Simulation summary

Crystal; Space group; Functional; Result
CsErS2; R-3m; LDA (VWN); highest spin magnetic moment among all atomic sites 2.688 μB
Al5As4InP2; P3m1; PET-OMAD-S (machine-learned potential); volume per atom 22.9 A^3/atom
PbHgSn2Se4; Pmmm; HISS; calculated energy band gap 0.00 eV
AlGa2P3; Cmc21; r²SCAN; "orientationally averaged electronic relative permittivity εr,∞ 8.580; mean long-wavelength refractive index 2.929"
MoRu2Ni; P4/mmm; GGA-PBEsol; bulk modulus B0 304 GPa
GaN2Sc; R-3m; SCAN+rVV10; volume per atom 10.3 A^3/atom
Ca2RhZn3; R-3m; PET-MAD-S 1.6 (machine-learned potential); lowest Γ-point phonon frequency excluding acoustic modes (imaginary reported as negative) 96.61 cm-1
chalcopyrite silver gallium selenide; -; HSE; lowest Γ-point phonon frequency excluding acoustic modes (imaginary reported as negative) 31.05 cm-1